Computed values

[r2SCAN meta-GGA] La4CrHfRu2O12 (space group P21/c, No. 14): shear modulus = 62 GPa, Young's modulus = 168 GPa
[r2SCAN meta-GGA] ThOsAl2 (space group Cmcm, No. 63), spin polarization neglected: volume = 19.8 Å³ per atom
[r2SCAN meta-GGA] Fe2AlB2 (space group P2/m): formation energy = -0.31 eV per atom
[HSE06 hybrid DFT] silicon carbide (space group P-6m2, No. 187): calculated band gap = 1.62 eV [experiment: SiC (6H, P63mc): band gap 2.86 eV (300 K)]